Computed values

When a Ga DB (N_3 back-bonds) with added Cl, SiO2 on polar GaN, near-interface (0.6 Å deep in GaN, interface 1, Ga-face (0001) GaN/SiO2) is calculated with DFT-r2SCAN (remark: one site in one model; shallow levels aren't counted; a lower structure may be missing; the passivant doesn't stay bonded at the defect; the defect moves or rebonds away from this site), the stable charge state q for E_F anywhere in the GaN band gap is 0.00 e. When an N dangling bond (backed by two Si) with added H near the interface of Si3N4 on the polar faces of GaN (3.4 Å into the amorphous Si3N4 from interface 2, the N face, (000-1), of GaN against Si3N4) is calculated with DFT-HSE06 (remark: one site in one model; shallow levels aren't counted; a lower structure may be missing; a form with H as a separate proton is probably lower), the stable charge state q for E_F anywhere in the GaN band gap is 0.00 e. When Ga_Al near the Al2O3/GaN(0001) interface (2.8 Å into amorphous Al2O3 from interface 1 (Ga face, (0001), of GaN), site bonded to 6 O) is calculated with HISS (remark: one site in one model; shallow levels aren't counted), the stable charge state q for E_F anywhere in the GaN band gap is 0.00 e.